First-principles data

We ran PBEsol on polar orthorhombic (Pca21) ZrO2 with La on 6.25% of the cation sites and compensating vacancies on 1.56% of the O sites ((111) film at +2% biaxial strain, one quasi-random Zr30La2O63 cell, single domain, axis 1 the long one and 3 along the polarization as counted from fluorite) (remark: not checked against measurements) and found that its elastic constant C11 is 260 GPa, its elastic constant C22 is 326 GPa, its elastic constant C33 is 330 GPa, its elastic constant C23 is 105 GPa, its elastic constant C13 is 75 GPa and its elastic constant C12 is 92 GPa.

We ran r²SCAN+rVV10 on Be-substituted rocksalt MgO (2 Be_Mg per 16-f.u. cell) (coherent (111) epilayer on NbN, single SQS cell with P1 symmetry) (remark: not checked against measurements) and found that its strain energy relative to the stress-free cell is 115.8 meV per formula unit, its mean in-plane stress (positive if tensile) is 16.1 GPa and its imposed biaxial strain (positive if tensile) is 5.67 %.

When the reaction Ru* + Hhfac(g) → Ru(hfac)* + 0.5 H2(g) at the added Ru atom (originally bonded to 3 Ru) on Ru(0001) surface with an adatom (cell area 1.57 nm²) is calculated with r²SCAN+rVV10 (remark: not checked against measurements; its electronic state is in doubt), the reaction energy of the ligand's uptake is -2.18 eV.

When gaseous Co(SiH3) (name: (silyl)cobalt) is calculated with binary-encounter-Bethe (BEB) theory on Hartree-Fock orbitals with an ωB97M-V threshold (remark: not checked against measurements; Hartree-Fock's electronic state may differ from DFT's), the total electron-impact ionization cross section at 8 eV is 0.0183 Å², the total electron-impact ionization cross section at 10 eV is 0.416 Å², the total electron-impact ionization cross section at 12 eV is 1.03 Å², the total electron-impact ionization cross section at 15 eV is 2.36 Å², the total electron-impact ionization cross section at 20 eV is 4.29 Å² and the total electron-impact ionization cross section at 30 eV is 6.66 Å².

We ran PBE0-D3(BJ)//ωB97X-D3(BJ) on cleavage of the IrOCl$_2$–O bond in gas-phase IrO$_2$Cl$_2$ (remark: not checked against measurements) and found that its bond dissociation energy at 0 K is 3.10 eV.

When the reaction Mo((CH3)3CN)2(N(CH3)2)2* → Mo(CH3C(CH2)(CH3)N)((CH3)3CN)(N(CH3)2)2* + H* on Mo(110) precovered with 3.4 N(CH3)2 per nm² (A = 1.75 nm²) is calculated with rev-vdW-DF2 (remark: this method missed its lab check on clean surfaces' barriers; the layer rearranges into a higher form than its reference, and a lower one may exist; it binds differently on the clean surface), the energy of the transition state less that on the clean surface, both relative to the gas is 4.24 eV.

We ran r2SCAN on R3m InGaZnO$_4$ with Ti substituted for 6.25% of the Ga atoms (7.7×10²⁰ cm⁻³) (periodically doped crystal, Ga and Zn segregated by layer, neutral dopants, cell held at the pristine r2SCAN size and shape, no spin-orbit interaction) (remark: the same calculation in HSE06 missed its lab check) and found that its optical effective mass along c (undoped host with as many electrons in rigid bands) is 0.395 m_e and its optical effective mass perpendicular to c (undoped host with as many electrons in rigid bands) is 0.389 m_e.

We ran r²SCAN+rVV10 on a Mg atom (bonded to 4 C, and to 2 Si of the surface) of intact adsorbed MgCp2 on Si(100)-p(2×2) (clean, buckled dimers) (surface coverage 0.85 nm⁻²) (remark: partly dissociated, with a bond stretched by over 18%) and found that its shortest bond length Mg-C is 2.42 Å, its longest bond length Mg-C is 2.46 Å, its bond length Mg-Si (to the surface) is 2.72 Å and its height above the adsorbate-free surface's top heavy atom is 1.6 Å.